According to MACE-MPA-0 (machine-learned potential), SnPb5Cd2Se2Te6 in Fmmm has a shear modulus (Hill average) of 19.09 GPa, a Young's modulus (Hill average) of 49.56 GPa and a highest zone-centre vibration of the computed cell of 126.2 cm⁻¹.
At the revPBE level, a V<sub>S</sub><sup>0</sup> center (site 2 of 6) in MgCd<sub>4</sub>ZnS<sub>6</sub> in P3m1 (pure-element reservoirs, 36-atom supercell) (remark: doubtful: it includes the strain energy of another functional's geometry) shows a formation energy of 2.34 eV.
At the PBEsol level, Sn substituting for Al (site 1 of 4) in Ga3Al4P2As5 in Cm (25% Sn) shows a lattice constant a of 17.55 Å, a lattice constant b of 3.992 Å, a lattice constant c of 9.923 Å, a mean distance from the doped site to its 4 nearest neighbours of 2.660 Å and a change in volume per atom of 4.146 %.
At the PBEsol level, Cs2PbSnBr6 in P4/mmm shows a volume of 39.5 Å³/atom.